Q: What does HSE06 hybrid DFT give for the C-O pair (C_B–O_N) in boron nitride (BN) in F-43m (charge +1, spin 1/2, about C3v symmetry, nucleus: B with 1 O at 1.53 Å and 3 N at 1.53 to 1.55 Å, 2.91 Å from the atom with the most spin, mean of 3 alike) (remark: in a test radical the isotropic part was over 25% off the all-electron value)?
A: The isotropic ¹¹B hyperfine coupling constant is -1.25 MHz and the b(¹¹B) (A∥ = a + 2b) is 1.07 MHz.